We ran ωB97M-V//ωB97X-D3(BJ) on the gas-phase dissociation GeF3I⁺ → GeF2I + F⁺ (remark: not checked against measurements) and found that its D(0 K) is 11.89 eV. When loss of OH from gas-phase TaO(OH)3⁺ to form TaO(OH)2⁺ is calculated with ωB97M-V//ωB97X-D3(BJ) (remark: not checked against measurements), the D(0 K) is 3.24 eV. We ran ωB97M-V//ωB97X-D3(BJ) on Br⁻ formation from gas-phase VBr2⁻ by neutral loss of VBr (remark: not checked against measurements) and found that its D(0 K) is 2.53 eV. When the gas-phase dissociation Mo(NtBu)H⁻ → Mo(NtBu) + H⁻ is calculated with ωB97M-V//ωB97X-D3(BJ) (remark: not checked against measurements; a ground state's spin is unsure), the D(0 K) is 3.15 eV. We ran ωB97M-V//ωB97X-D3(BJ) on the gas-phase dissociation AsMe2Ph⁺ → AsMe2 + Ph⁺ (remark: not checked against measurements) and found that its D(0 K) is 3.59 eV. When the gas-phase unimolecular decomposition of the CH3CF3 cation to CH3CF2 + F⁺ (parent molecule: 1,1,1-trifluoroethane) is calculated with ωB97M-V//ωB97X-D3(BJ) (remark: not checked against measurements), the D(0 K) is 10.65 eV. When the gas-phase dissociation SnCl3(OAc)⁻ → SnCl2(OAc)⁻ (rearranged) + Cl is calculated with ωB97M-V//ωB97X-D3(BJ) (remark: not checked against measurements), the D(0 K) is 1.97 eV. We ran ωB97M-V//ωB97X-D3(BJ) on O loss from AsO2⁺ to give AsO⁺ in the gas phase (remark: not checked against measurements) and found that its D(0 K) is 1.36 eV.